Calculated properties

DFT-PBE run on lithium gallium diselenide (LiGaSe₂) [R3m], neutral vacancy on the Se sublattice (VSe) (next to 1 Ga and 3 Li), supercell size: 28 atoms, reference: pure elements finished: formation energy E_f = 1.06 eV
DFT-PBE run on ScNbSi2 [Pmc21], neutral Si interstitial, 32-atom cell, from the pure elements finished: formation energy E_f = 3.72 eV